Calculated properties

Formula & Symmetry & Case & Theory & Remark & Result \\
\hline
zinc selenide & R3m, no. 160 & -2% (0001) biaxial strain & GGA-PBEsol & - & lowest optical phonon at the zone centre (negative if imaginary) 41.76 cm⁻¹ \\
Ba2HfPtO6 & Fm-3m & - & PET-OMat-S (machine-learned potential) & - & lowest optical phonon at the zone centre (negative if imaginary) 112.1 cm⁻¹; mean lattice thermal conductivity at 300 K 7.020 W/(m K); mean lattice thermal conductivity at 300 K with a single isotope of each element 7.053 W/(m K) \\
AsSeCl & P3m1 & at 1 GPa & rVV10 & - & lowest optical phonon at the zone centre (negative if imaginary) 105.4 cm⁻¹ \\
ZrTiPd intermetallic & P4/nmm, no. 129 & -1.6% (001) biaxial strain & r2SCAN meta-GGA & - & lowest optical phonon at the zone centre (negative if imaginary) 79.64 cm⁻¹ \\
VNi intermetallic & Cmmm, no. 65 & - & GGA-PBEsol & - & lowest optical phonon at the zone centre (negative if imaginary) -52.84 cm⁻¹ \\
sodium lanthanum thallium iodide Na$_2$LaTlI$_6$ & R3, no. 146 & under 2 GPa pressure & GGA-PBEsol & - & lowest optical phonon at the zone centre (negative if imaginary) 21.36 cm⁻¹; mean electronic relative permittivity 4.684; long-wavelength refractive index (mean over directions) 2.164; birefringence (extraordinary less ordinary index) -0.005 \\
YHf2 & R-3m & - & HSE06 hybrid DFT & - & lowest optical phonon at the zone centre (negative if imaginary) 82.73 cm⁻¹ \\
Au$_2$TiAl intermetallic & Fm$\bar{3}$m, no. 225 & - & GGA-PBEsol & - & lowest optical phonon at the zone centre (negative if imaginary) 81.84 cm⁻¹ \\
AgSrCO3F & P-6m2 & - & GGA-PBEsol & - & lowest optical phonon at the zone centre (negative if imaginary) -108.6 cm⁻¹ \\
BaMg$_4$Ga$_2$Sn intermetallic & P4/mmm, no. 123 & - & GGA-PBEsol & - & lowest optical phonon at the zone centre (negative if imaginary) 77.28 cm⁻¹ \\
In5AlAs6 & P3m1 & - & r2SCAN meta-GGA & - & lowest optical phonon at the zone centre (negative if imaginary) 29.63 cm⁻¹ \\
ZnAl3 & C2/m & - & PET-MAD-S 1.6 (machine-learned potential) & - & lowest optical phonon at the zone centre (negative if imaginary) 67.45 cm⁻¹ \\
Al$_3$P$_2$As & C222, no. 21 & under 4.5 GPa pressure & r2SCAN meta-GGA & - & lowest optical phonon at the zone centre (negative if imaginary) 107.5 cm⁻¹; mean lattice thermal conductivity at 300 K 49.36 W/(m K); mean lattice thermal conductivity at 300 K with a single isotope of each element 49.36 W/(m K) \\
Mn2CoZn & P4mm & - & r2SCAN meta-GGA & - & lowest optical phonon at the zone centre (negative if imaginary) 166.4 cm⁻¹ \\
Zn$_3$Se$_2$Te & I$\bar{4}$m2, no. 119 & - & GGA-PBEsol & - & lowest optical phonon at the zone centre (negative if imaginary) 48.86 cm⁻¹ \\
calcium tin fluoride Ca$_2$SnF$_8$ & C2/m, no. 12 & - & GGA-PBEsol & - & lowest optical phonon at the zone centre (negative if imaginary) 102.0 cm⁻¹; mean electronic relative permittivity 2.299; long-wavelength refractive index (mean over directions) 1.516 \\
C$_2$INO & P$\bar{1}$, no. 2 & - & HSE06+D3 & - & lowest optical phonon at the zone centre (negative if imaginary) 27.92 cm⁻¹ \\
Al3Ni2 & Cmmm & - & EAM (force field) & doubtful: it relaxed to a cell whose proportions differ from the given one's by over 8% & lowest optical phonon at the zone centre (negative if imaginary) 49.51 cm⁻¹ \\
LaZn$_2$Al$_2$ intermetallic & I4/mmm, no. 139 & - & DFT-LDA & - & lowest optical phonon at the zone centre (negative if imaginary) 96.47 cm⁻¹ \\
HfAu$_2$ intermetallic & P6/mmm, no. 191 & lattice parameters set to HfCu$_2$ values & PET-OMat-S (machine-learned potential) & - & lowest optical phonon at the zone centre (negative if imaginary) 35.69 cm⁻¹ \\
magnesium zinc tungsten arsenide MgZn$_2$WAs$_4$ & I$\bar{4}$2m, no. 121 & - & r2SCAN meta-GGA & - & lowest optical phonon at the zone centre (negative if imaginary) 58.53 cm⁻¹ \\
Rh$_3$NiGa$_2$ intermetallic & P$\bar{3}$m1, no. 164 & - & GGA-PBEsol & - & lowest optical phonon at the zone centre (negative if imaginary) 102.4 cm⁻¹ \\
In2BiSe & R-3m & - & HSE06 hybrid DFT & - & lowest optical phonon at the zone centre (negative if imaginary) 67.06 cm⁻¹ \\
barium lead vanadium oxide BaPb$_2$V$_6$O$_{18}$ & C2, no. 5 & - & HSE06 hybrid DFT & - & lowest optical phonon at the zone centre (negative if imaginary) 24.22 cm⁻¹ \\